DFT results

MgCdGe [F-43m], +2.25% uniaxial strain along [111]
functional: DFT (PBEsol)
strain-induced change in total energy: 1.641 meV/atom
uniaxial stress (tension positive): 1.152 GPa

MgBi<sub>2</sub>O<sub>6</sub> [P4<sub>2</sub>/mnm], +3% uniaxial strain along [110], other dimensions held
functional: TM
strain-induced change in total energy: 8.885 meV/atom
uniaxial stress (tension positive): 7.678 GPa

IrPdNi4Ge4Si2 [I4mm], +2.4% biaxial strain in the (100) plane, other dimensions held
functional: MACE-MPA-0 (machine-learned potential)
strain-induced change in total energy: 13.04 meV/atom
mean in-plane normal stress in the tension-positive convention: 5.719 GPa

RuAl<sub>2</sub> [I4/mmm], +1% uniaxial strain along [001]
functional: WC
strain-induced change in total energy: 0.881 meV/atom
uniaxial stress (tension positive): 2.084 GPa

Ni<sub>3</sub>AgSn<sub>2</sub>Sb [Cm], -1.5% biaxial strain in the (100) plane
functional: MACE-MPA-0 (machine-learned potential)
strain-induced change in total energy: 3.239 meV/atom
mean in-plane normal stress in the tension-positive convention: -1.942 GPa

cubic Mn<sub>3</sub>Ga [Fm-3m], +3% biaxial strain in the (111) plane, other dimensions held
functional: DFT (LDA)
strain-induced change in total energy: 28.91 meV/atom
mean in-plane normal stress in the tension-positive convention: 13.27 GPa

TaW4MoN6 [P-6m2], -1.5% biaxial strain in the (11-20) plane
functional: PET-MAD-S 1.6 (machine-learned potential)
strain-induced change in total energy: 8.826 meV/atom
mean in-plane normal stress in the tension-positive convention: -9.236 GPa

PtIn<sub>2</sub>GeO<sub>6</sub> [R3], +2.4% uniaxial strain along [0001]
functional: DFT (PBEsol)
strain-induced change in total energy: 2.022 meV/atom
uniaxial stress (tension positive): 2.444 GPa

Lu<sub>3</sub>CuO<sub>6</sub> [P-1], -3% uniaxial strain along [010]
functional: DFT (r2SCAN)
strain-induced change in total energy: 11.49 meV/atom
uniaxial stress (tension positive): -9.384 GPa

LuScTa2O8 [P2], -0.75% biaxial strain in the (100) plane
functional: DFT (PBEsol)
strain-induced change in total energy: 0.897 meV/atom
mean in-plane normal stress in the tension-positive convention: -1.358 GPa

XeC<sub>2</sub>O<sub>4</sub>F<sub>2</sub> [C2/m], -4.5% biaxial strain in the (100) plane
functional: r²SCAN+D3(BJ)
strain-induced change in total energy: 4.488 meV/atom
mean in-plane normal stress in the tension-positive convention: -0.679 GPa

Ga<sub>5</sub>AlN<sub>2</sub>As<sub>4</sub> [Cm], +1.5% uniaxial strain along [001]
functional: PET-OMAD-S (machine-learned potential)
strain-induced change in total energy: 1.278 meV/atom
uniaxial stress (tension positive): 1.603 GPa

C40 niobium disilicide [P6<sub>2</sub>22], +1.5% biaxial strain in the (10-10) plane
functional: PET-OMat-S (machine-learned potential)
strain-induced change in total energy: 7.958 meV/atom
mean in-plane normal stress in the tension-positive convention: 5.631 GPa

AuAsS [Pca2<sub>1</sub>], +3% biaxial strain in the (001) plane
functional: rev-vdW-DF2
strain-induced change in total energy: 12.01 meV/atom
mean in-plane normal stress in the tension-positive convention: 2.810 GPa

W<sub>2</sub>Mo<sub>2</sub>Se<sub>3</sub>Te<sub>5</sub> [P3m1], -1.5% biaxial strain in the (0001) plane
functional: rev-vdW-DF2
strain-induced change in total energy: 6.077 meV/atom
mean in-plane normal stress in the tension-positive convention: -2.769 GPa

W<sub>3</sub>Mo<sub>2</sub> [Fmmm], +1.5% uniaxial strain along [001]
functional: DFT (PBEsol)
remark: doubtful
strain-induced change in total energy: 3.889 meV/atom

scandium(III) oxide [Pbca], +3.6% biaxial strain in the (100) plane
functional: DFT (r2SCAN)
remark: doubtful: two programs disagree under PBEsol
strain-induced change in total energy: 27.30 meV/atom

AgCuInGaSe4 [I-4], +3% biaxial strain in the (100) plane, other dimensions held
functional: PET-OMat-S (machine-learned potential)
strain-induced change in total energy: 14.64 meV/atom
mean in-plane normal stress in the tension-positive convention: 2.860 GPa

Mo<sub>2</sub>In<sub>2</sub>C [P6<sub>3</sub>/mmc], +2% biaxial strain in the (0001) plane, other dimensions held
functional: MACE-MPA-0 (machine-learned potential)
strain-induced change in total energy: 10.41 meV/atom
mean in-plane normal stress in the tension-positive convention: 4.715 GPa

BaCaCdSb<sub>2</sub> [Cmc2<sub>1</sub>], +1% uniaxial strain along [100]
functional: DFT (r2SCAN)
strain-induced change in total energy: 0.661 meV/atom
uniaxial stress (tension positive): 0.658 GPa

Mn4Co2GaSi [P-4m2], +2.4% biaxial strain in the (001) plane
functional: PET-OMat-S (machine-learned potential)
strain-induced change in total energy: 10.79 meV/atom
mean in-plane normal stress in the tension-positive convention: 5.838 GPa

tetragonal perovskite strontium stannate, +1.5% biaxial strain in the (001) plane
functional: N12
strain-induced change in total energy: 4.511 meV/atom
mean in-plane normal stress in the tension-positive convention: 3.959 GPa

WIrO<sub>4</sub> [Cmmm], +1% biaxial strain in the (100) plane
functional: DFT (r2SCAN)
remark: doubtful
strain-induced change in total energy: 3.876 meV/atom

magnesium boron nitride [P4/mmm], +1.5% uniaxial strain along [001], other dimensions held
functional: DFT (PBEsol)
strain-induced change in total energy: 1.877 meV/atom
uniaxial stress (tension positive): 3.905 GPa